First-principles data

monoclinic HfO2 in P21/c, Ba on Hf's site next to Zr on Hf's site, charge -1, spin 1/2, about C1 symmetry, nucleus: O with 1 O at 2.04 Å and 4 Hf at 2.12 to 2.74 Å, with the most spin | HSE06 (remark: this charge is never the stable one) | isotropic hyperfine parameter a for ¹⁷O -85.8 MHz | A_dip(¹⁷O) (A∥ = A_iso + 2A_dip) -85.4 MHz | ¹⁷O quadrupole coupling constant -7.48 MHz | ηQ 0.12 | Voronoi atomic spin population ρ 0.519 electrons | net s-electron spin within the atom's projector augmented-wave sphere 0.014 electrons
wurtzite zinc oxide, pair made of a Ga-on-Zn substitution and a N-on-O substitution, charge +1, spin 1/2, about Cs symmetry, nucleus: O with 4 Zn at 1.97 to 1.99 Å, 3.13 Å from the atom with the most spin, mean of 2 alike | DD-PBE0 on HSE06 geometries | isotropic hyperfine parameter a for ¹⁷O -8.70 MHz | A_dip(¹⁷O) (A∥ = A_iso + 2A_dip) -6.68 MHz | ¹⁷O quadrupole coupling constant -0.50 MHz | Voronoi atomic spin population ρ 0.037 electrons
alpha-alumina, pair made of a C-on-Al substitution and a Zn-on-Al substitution, charge -1, spin 1/2, about C1 symmetry, nucleus: O with 1 C at 1.39 Å and 3 Al at 1.95 to 2.22 Å, 1.39 Å from the atom with the most spin | DD-PBE0 on HSE06 geometries | isotropic hyperfine parameter a for ¹⁷O -16.4 MHz | A_dip(¹⁷O) (A∥ = A_iso + 2A_dip) -14.4 MHz | ¹⁷O quadrupole coupling constant -9.34 MHz | Voronoi atomic spin population ρ 0.069 electrons
B1 magnesium oxide, pair made of a Na-on-Mg substitution and a Na-on-Mg substitution, charge 0, spin 1, about D2h symmetry, nucleus: O with 5 Mg at 2.04 to 2.12 Å and 1 Na at 2.19 Å, 3.15 Å from the atom with the most spin, mean of 4 alike | HSE06 (remark: HSE06, which gave the structure, may spread the hole too far) | isotropic hyperfine parameter a for ¹⁷O -1.34 MHz | A_dip(¹⁷O) (A∥ = A_iso + 2A_dip) -2.06 MHz | ¹⁷O quadrupole coupling constant 0.94 MHz | ηQ 0.10 | Voronoi atomic spin population ρ 0.033 electrons | net s-electron spin within the atom's projector augmented-wave sphere 0.001 electrons
β-gallium oxide, Se-on-O substitution, charge +3, spin 1/2, on the O site with 3 Ga at a mean 1.91 Å, about C1 symmetry, nucleus: O with 3 Ga at 1.87 to 2.00 Å, 2.57 Å from the atom with the most spin | HSE06 (remark: this charge is never the stable one) | isotropic hyperfine parameter a for ¹⁷O -47.8 MHz | A_dip(¹⁷O) (A∥ = A_iso + 2A_dip) -24.1 MHz | ¹⁷O quadrupole coupling constant 3.59 MHz | ηQ 0.84 | Voronoi atomic spin population ρ 0.145 electrons | net s-electron spin within the atom's projector augmented-wave sphere 0.007 electrons
ordered Hf0.5Zr0.5O2 in Pc, pair made of a N-on-O substitution and a N-on-O substitution, polar orthorhombic phase, Hf and Zr in alternate (001) planes, charge +3, spin 1/2, on the O site with 2 Hf and 1 Zr at a mean 2.11 Å and the O site with 2 Hf and 2 Zr at a mean 2.19 Å, about C1 symmetry, nucleus: O with 2 Zr at 2.14 to 2.31 Å and 2 Hf at 2.19 Å, 4.39 Å from the atom with the most spin | DD-PBE0 on HSE06 geometries | isotropic hyperfine parameter a for ¹⁷O -2.85 MHz | A_dip(¹⁷O) (A∥ = A_iso + 2A_dip) -1.23 MHz | ¹⁷O quadrupole coupling constant -0.68 MHz | Voronoi atomic spin population ρ 0.007 electrons
m-zirconia, Ir-on-Zr substitution, charge -2, spin 1/2, about C1 symmetry, nucleus: O with 1 Ir at 1.99 Å and 3 Zr at 2.12 to 2.28 Å, 1.99 Å from the atom with the most spin | PBEsol on HSE06 geometries (remark: this charge is never the stable one) | isotropic hyperfine parameter a for ¹⁷O -2.24 MHz | A_dip(¹⁷O) (A∥ = A_iso + 2A_dip) -10.9 MHz | ¹⁷O quadrupole coupling constant -2.53 MHz | Voronoi atomic spin population ρ 0.076 electrons
rutile germanium dioxide in P42/mnm, pair made of a Ga-on-Ge substitution and a Si-on-Ge substitution, charge +1, spin 1, about Cs symmetry, nucleus: O with 2 Ge at 1.86 to 1.87 Å and 1 Ga at 1.93 Å, 2.7 Å from the atom with the most spin, mean of 2 alike | HSE06 | isotropic hyperfine parameter a for ¹⁷O -1.44 MHz | A_dip(¹⁷O) (A∥ = A_iso + 2A_dip) -2.28 MHz | ¹⁷O quadrupole coupling constant 7.24 MHz | ηQ 0.12 | Voronoi atomic spin population ρ 0.029 electrons | net s-electron spin within the atom's projector augmented-wave sphere 0.001 electrons
rutile tin dioxide, Ni-on-Sn substitution, charge -2, spin 1, about D2h symmetry, nucleus: O with 3 Sn at 2.04 to 2.09 Å, 4.69 Å from the atom with the most spin, mean of 2 alike | r²SCAN on HSE06 geometries (remark: in a test radical the isotropic part was over 25% off the all-electron value) | isotropic hyperfine parameter a for ¹⁷O -5.29 MHz | A_dip(¹⁷O) (A∥ = A_iso + 2A_dip) -0.42 MHz
hexagonal lanthanum oxide in P-3m1, Sn-on-La substitution, charge 0, spin 1/2, about C3v symmetry, nucleus: O with 4 La at 2.36 to 2.47 Å, 3.95 Å from the atom with the most spin | PBEsol on HSE06 geometries (remark: this charge is never the stable one) | isotropic hyperfine parameter a for ¹⁷O -2.25 MHz | A_dip(¹⁷O) (A∥ = A_iso + 2A_dip) -1.52 MHz | ¹⁷O quadrupole coupling constant -0.47 MHz | Voronoi atomic spin population ρ 0.019 electrons
hafnon (hafnium silicate), Co-on-Hf substitution, charge -1, spin 2, about C2v symmetry, nucleus: O with 1 Si at 1.63 Å, 1 Co at 2.03 Å and 1 Hf at 2.23 Å, 2.03 Å from the atom with the most spin, mean of 2 alike | PBEsol on HSE06 geometries | isotropic hyperfine parameter a for ¹⁷O -17.2 MHz | A_dip(¹⁷O) (A∥ = A_iso + 2A_dip) -2.38 MHz | Voronoi atomic spin population ρ 0.116 electrons
low quartz (silica), pair made of a Hf-on-Si substitution and a Sn-on-Si substitution, charge +1, spin 1/2, about C1 symmetry, nucleus: O with 1 Sn at 2.01 Å and 1 Hf at 2.28 Å, with the most spin | HSE06 | isotropic hyperfine parameter a for ¹⁷O -44.3 MHz | A_dip(¹⁷O) (A∥ = A_iso + 2A_dip) -134 MHz | ¹⁷O quadrupole coupling constant -13.8 MHz | ηQ 0.78 | Voronoi atomic spin population ρ 0.925 electrons | net s-electron spin within the atom's projector augmented-wave sphere 0.012 electrons
ZrSiO4 in I41/amd, vacancy of Si, charge 0, spin 1, about C1 symmetry, nucleus: O with 2 Zr at 1.97 Å, 2.44 Å from the atom with the most spin | PBEsol on HSE06 geometries (remark: a lower, rearranged state exists; the state is in doubt) | isotropic hyperfine parameter a for ¹⁷O -5.98 MHz | A_dip(¹⁷O) (A∥ = A_iso + 2A_dip) -4.67 MHz | ¹⁷O quadrupole coupling constant -0.73 MHz | Voronoi atomic spin population ρ 0.065 electrons
bixbyite indium oxide, Ag-on-In substitution, charge -1, spin 1/2, on the In site with 6 O at a mean 2.19 Å, about C2 symmetry, nucleus: O with 1 Ag at 2.12 Å and 3 In at 2.15 to 2.20 Å, 2.12 Å from the atom with the most spin, mean of 2 alike | HSE06 | isotropic hyperfine parameter a for ¹⁷O -61.4 MHz | A_dip(¹⁷O) (A∥ = A_iso + 2A_dip) -22.8 MHz | Voronoi atomic spin population ρ 0.135 electrons | net s-electron spin within the atom's projector augmented-wave sphere 0.008 electrons | atomic p spin population ρp (PAW sphere) 0.119 electrons
cubic yttrium oxide, pair made of a Ge-on-Y substitution and an Y-site vacancy, charge -1, spin 1/2, on the Y site with 6 O at a mean 2.28 Å and the Y site with 6 O at a mean 2.28 Å, about C1 symmetry, nucleus: O with 1 Ge at 1.81 Å and 3 Y at 2.42 to 2.50 Å, 2.89 Å from the atom with the most spin | PBEsol on HSE06 geometries (remark: this charge is never the stable one) | isotropic hyperfine parameter a for ¹⁷O -0.65 MHz | A_dip(¹⁷O) (A∥ = A_iso + 2A_dip) -4.65 MHz | ¹⁷O quadrupole coupling constant -4.86 MHz | Voronoi atomic spin population ρ 0.026 electrons
tetragonal strontium titanate in I4/mcm, Pt-on-Ti substitution, charge +1, spin 1/2, about C1 symmetry, nucleus: O with 1 Pt at 1.95 Å, 1 Ti at 2.01 Å and 2 Sr at 2.65 to 2.69 Å, 1.95 Å from the atom with the most spin | r²SCAN on HSE06 geometries (remark: some of the distortion may be the host's own; in a test radical the isotropic part was over 25% off the all-electron value) | isotropic hyperfine parameter a for ¹⁷O -9.64 MHz | A_dip(¹⁷O) (A∥ = A_iso + 2A_dip) -14.6 MHz
rutile TiO2 in P42/mnm, Ru on Ti's site, charge 0, spin 1, about D2h symmetry, nucleus: O with 3 Ti at 1.95 to 1.98 Å, 4.08 Å from the atom with the most spin, mean of 8 alike | PBEsol on HSE06 geometries | isotropic hyperfine parameter a for ¹⁷O -0.21 MHz | A_dip(¹⁷O) (A∥ = A_iso + 2A_dip) -0.39 MHz | ¹⁷O quadrupole coupling constant 1.01 MHz | Voronoi atomic spin population ρ 0.004 electrons